First-principles data

hexagonal Ir2PbGe (iridium lead germanide) (P-6m2, no. 187) | AM05 (remark: doubtful) | density of states within about 0.4 eV of the Fermi level: 0.429 states/eV per atom
monoclinic Cs2Rb2HFBr2 (P2/m, no. 10) | PBEsol (remark: doubtful) | hole mass (harmonic mean over directions): 1.833 m_e
ZrTiCSe (P-6m2) | r²SCAN | volume: 15.0 Å³ per atom
tetragonal YIrCoSi2 (yttrium iridium cobalt silicide) (I-4m2, no. 119) | LAK | density of states within about 0.2 eV of the Fermi level: 0.335 states/eV per atom
tetragonal Co-Cu-Al compound Co3CuAl4 (P4/mmm, no. 123) | r²SCAN | lowest optical phonon at the zone centre (negative if imaginary): 122.8 cm⁻¹
LuH2Se2Cl (P21/m) | mBJ | mean electron effective mass: 0.69 electron masses
rhombohedral CNH6F (R3m, no. 160), +1% biaxial strain in the (0001) plane | PBEsol+D3(BJ) | energy relative to the unstrained cell: 0.242 meV/atom | mean in-plane stress, positive in tension: 0.497 GPa
tetragonal V4MoC4 (vanadium molybdenum carbide) (I4/m, no. 87) | r²SCAN | volume: 10.0 Å³ per atom
tetragonal ordered Cd2As0.5P0.5At (I-4, no. 82) | SCAN | volume: 33.7 Å³ per atom
CoSi (Pnma), +2.4% biaxial strain in the (001) plane, other dimensions held | MACE-MPA-0 (machine-learned potential) | energy relative to the unstrained cell: 16.42 meV/atom | mean in-plane stress, positive in tension: 8.883 GPa
rhombohedral Pb3SnSTe3 (R3m, no. 160), +1% uniaxial strain along [0001] | HSE06 | mean transverse strain: -0.247 %
orthorhombic Al2PAsO8 (Cmmm, no. 65) | SevenNet-l3i5 (machine-learned potential) | formation energy: -2.11 eV per atom
monoclinic Al4N3P (Cm, no. 8) | PET-OMat-S (machine-learned potential) | lowest optical phonon at the zone centre (negative if imaginary): 149.8 cm⁻¹
hexagonal BaCdOPo (P63mc, no. 186) | PET-MAD-S 1.6 (machine-learned potential) | volume: 29.0 Å³ per atom
monoclinic Ir-Rh-Pt compound IrRhPt10 (C2/m, no. 12), +3% biaxial strain in the (001) plane | HSE12 | volume: 15.0 Å³ per atom
orthorhombic ordered ScNi4Al0.5In0.5 (Immm, no. 71) | r²SCAN | mean distance from In to its 8 nearest neighbours: 2.543 Å